orthorhombic AgTeCl3F3 in Fmm2, no. 42; DFT-HSE06 (remark: doubtful: it includes the strain energy of another functional's geometry); ΔE_f: -1.11 eV atom⁻¹
tetragonal Cu4Zn4Al in I4/mmm, no. 139; DFT-HSE06 (remark: doubtful: it includes the strain energy of another functional's geometry); ΔE_f: -0.07 eV atom⁻¹
InGa3As2Sb2 in Cm; SCAN (remark: doubtful: it includes the strain energy of another functional's geometry); ΔE_f: -0.23 eV atom⁻¹
La2Pd6B in P-3m1; DFT-r2SCAN; ΔE_f: -0.73 eV atom⁻¹
orthorhombic HfTi2N in Cmmm, no. 65; WC (remark: doubtful: it includes the strain energy of another functional's geometry); ΔE_f: -1.12 eV atom⁻¹
monoclinic NbW2Cu2Al4 in C2/m, no. 12; SevenNet-l3i5 (machine-learned potential); ΔE_f: -0.12 eV atom⁻¹
Zr4Se3Te5 in Pm, sheet, 1 layer; DFT (LDA) (remark: doubtful: it includes the strain energy of another functional's geometry); ΔE_f: -1.02 eV atom⁻¹
trigonal Ti10Ga6C in P-31m, no. 162; AM05; ΔE_f: -0.57 eV atom⁻¹
hexagonal Hf3Zr3AuSb2 in P-62m, no. 189; DFT-r2SCAN; ΔE_f: -0.64 eV atom⁻¹
monoclinic Co3NiSe7S in Cm, no. 8; DFT-HSE06 (remark: doubtful: it includes the strain energy of another functional's geometry); ΔE_f: -0.28 eV atom⁻¹
orthorhombic MgPdAu6 in Fmmm, no. 69; DFT-HSE06 (remark: doubtful: it includes the strain energy of another functional's geometry); ΔE_f: -0.27 eV atom⁻¹
Y4HfZrAs5P in Cm; revTPSS (remark: doubtful: it includes the strain energy of another functional's geometry); ΔE_f: -1.51 eV atom⁻¹